{"formula": "Cu2In6Ni", "sg": "#164", "case": "slab: large", "xc": "r2SCAN", "DFT-r2SCAN HCOO adsorption energy [eV]": -1.51}